Computed values

Compound, Case, Theory, Remark, ¹⁷O QCC (C_Q) [MHz], Electric field gradient asymmetry parameter
a-InGaZnO₄ cooled at a rate of 270 × 10¹² K/s, "O atom (of a hydroxyl; neighbours Zn at 2.07 Å (which has 4 O), In at 2.17 Å (6 O), In at 2.29 Å (6 O); H at 0.991 Å; 0.99 Å from the defect) at interstitial H (charge -1; as a hydroxyl; nearest metals In at 2.5 Å, In at 2.5 Å, In at 2.8 Å, Zn at 2.8 Å and In at 3.0 Å)", DFT (r2SCAN), "such values missed their lab check; a learned potential made the glass; metals trap two of the electrons, and in HSE06 such forms are almost never as stable as charge +1", -5.46, 0.27